Computed values

| crystal | space group | case | functional | remark | surface energy γ [J m⁻²] |
|---|---|---|---|---|---|
| In3P2Sb (11-20) surface | P3m1, no. 156 | 8.6 Å film | PBE | doubtful: it includes the strain energy of another functional's geometry | 0.4 |
| HfSnO4 (010) surface | Cmmm, no. 65 | 13.6 Å film | SevenNet-0+D3(BJ) (machine-learned potential) | - | 1.4 |
| Mn2IrAu (110) surface | P4/mmm, no. 123 | 4.0 Å film | MACE-MPA-0 (machine-learned potential) | not the ground state | 1.5 |
| ZnSiCl6 | R-3 | (10-10) surface, 5.3 Å film | PET-OMat-S (machine-learned potential) | doubtful: the cells may differ in a second way, such as a distortion that only some of them made, so their differences needn't come from the stated change | -0.4 |